DFT results

With GGA-PBEsol, we obtain for rocksalt Al$_{0.67}$Sc$_{0.33}$N co-doped with 8.33% Zn on the cation sublattice and 8.33% O on the anion sublattice (relaxed lattice parameters and positions (zero stress), one Al$_{28}$Sc$_{16}$Zn$_4$N$_{44}$O$_4$ SQS, no configurational averaging) (remark: the same calculation in HSE06 missed its lab check) a calculated band gap (counting any defect levels) of 1.36 eV. Calculations on C at an interstitial site ($\mathrm{C_{i}}$) in MoP (P-6m2, #187) (additional low-lying site, C located 0.95 Å from the nearest unrelaxed P position and adjacent to 1 P and 3 Mo, host P relaxed away from the lattice sites) with r²SCAN yield a shortest C-P distance of 1.65 Å and a shortest C-Mo distance of 2.04 Å. Calculations on a short-circuited NiAl(001)/Ga$_{0.67}$Sc$_{0.33}$N(0001)/NiAl(001) capacitor with a wurtzite film and Al-terminated electrodes (8 cation monolayers, alloy ordered with zigzag chains of the minor cation, misfit taken up by straining the CsCl-type NiAl, atomically abrupt interfaces, no domain walls) with PBEsol with a finer k-mesh on r²SCAN+rVV10 geometries (remark: the same calculation in HSE06 missed its lab check) yield an electron barrier (interface that the polarization points away from) of 0.66 eV, an electron barrier (interface that the polarization points toward) of 1.56 eV, a hole barrier (interface that the polarization points away from) of 2.40 eV and a hole barrier (interface that the polarization points toward) of 1.50 eV. With r²SCAN-D4/SMD//B3LYP-D4, we obtain for the aqueous cleavage of the Si-O bond of Si((CH2)3NH2)(OH)2-OSiH3 (a cluster model of a low-k film or a silane's monolayer) by acid hydrolysis with H3O⁺ (3 further explicit waters, etchant at 1 mol/L, associative path) (remark: this method missed its lab check) a Gibbs energy of the reactant complex relative to the separated reactants (25 °C) of -30.6 kJ/mol, a Gibbs energy of the first intermediate relative to the separated reactants (adduct, 25 °C) of 25.0 kJ/mol, a Gibbs energy of the second intermediate relative to the separated reactants (adduct, 25 °C) of 54.3 kJ/mol and a Gibbs energy of the product complex relative to the separated reactants (25 °C) of -13.9 kJ/mol. With HSE06 on r²SCAN+rVV10 geometries, we obtain for Ge,Ce co-doped antipolar orthorhombic Pbca Hf$_{0.5}$Zr$_{0.5}$O$_2$ with 3.12% Ge and 3.12% Ce on the cation sites (relaxed lattice parameters and positions (zero stress), one Hf$_{15}$Zr$_{15}$GeCeO$_{64}$ SQS, no configurational averaging) (remark: not checked against measurements) a calculated band gap (counting any defect levels) of 4.08 eV. With r²SCAN, we obtain for an interstitial O2 molecule in amorphous In-Ga-Zn oxide (In:Ga:Zn = 3:1:1) (mean over sites beside voids) (remark: a learned potential made the glass; not checked against measurements, and a related check on crystals missed) a transition level below conduction band (-1/-2) of -0.01 eV. With RPBE on r²SCAN geometries, we obtain for the recoil ejection of F from the surface of AlN(0001), with NH2 on three in four of the top Al atoms and NH3 on the rest, then modified (NH2 replaced by F: 1.0 per nm²) (F knocked outward at 0° to the surface normal, starting 0.80 Å below the highest atom, 1 F-Al bond to the substrate, 1.00 nm² supercell at 0 K) (remark: not checked against measurements) a frozen-atom removal energy (to take neutral F far away with every atom frozen) of 6.88 eV. Calculations on the reaction HCOOH* → HCOO* + H* on Ir(111) precovered with 3.1 acac per nm² (1.61 nm² cell, acac: acetylacetonate) with r²SCAN+rVV10//rev-vdW-DF2 (remark: the same calculation in rev-vdW-DF2 missed its lab check on clean surfaces' barriers; the layer has a lower arrangement that the search missed; counts from the reactant's rearranged layer; the top may be too high, as its layer is in a higher form than the reactant's; the search may have missed a lower arrangement of the layer; it binds differently on the clean surface; the clean surface's cell may differ in width) yield an energy of the transition state less that on the clean surface, both relative to the gas of 0.39 eV. With DFT-LDA, we obtain for antipolar orthorhombic (Pbca) HfO2 with Y on 6.25% of the cation sites and Nb on 6.25% of the cation sites (clamped to the polar phase's (001) plane at 0% biaxial strain, in its own lowest orientation, one quasi-random Hf28Y2Nb2O64 cell) (remark: not checked against measurements) a shortest edge of the pseudocubic cell of 4.966 Å, a middle edge of the pseudocubic cell of 4.989 Å and a longest edge of the pseudocubic cell of 5.189 Å. Calculations on Mo on Si's site at the Si core of the basal 30° Shockley partial in SiC (P63mc) (4H polytype, Burgers vector 1/3⟨1-100⟩, line along ⟨11-20⟩, glide plane (0001), core structure: glide set, with its core atoms paired along the line, one defect per 12.3 Å of line) with dielectric-dependent r²SCAN hybrid on r²SCAN geometries (remark: the same calculation in r2SCAN missed its lab check in Si) yield a binding energy to the dislocation (positive if they attract, charge 0) of 0.72 eV. With r²SCAN + Landauer transport, we obtain for Ni at the Σ3(111)[1-10] symmetric tilt CTB of fcc Rh (substitutional at Rh site, 3.2 solute atoms/nm²) (remark: this method missed its lab check on pure metals' clean boundaries; what a magnetic solute adds depends strongly on the functional; the functionals differ on the solute's moment; may not be converged) a specific resistance of one spin channel alone (spin up) of 0.447 fΩ m² and a specific resistance of one spin channel alone (spin down) of 0.230 fΩ m². With r²SCAN+rVV10, we obtain for the reaction SiCl4 → SiCl3* + Cl* (dissociative adsorption) on clean amorphous InGaZnO$_4$ surface (periodic cell with a 1.16 nm² cross section) (remark: one patch of a glass that a learned potential made) a calculated gap of the thin slab with its surface states (before the step) of 1.92 eV and a calculated gap of the thin slab with its surface states (with the products adsorbed) of 1.77 eV.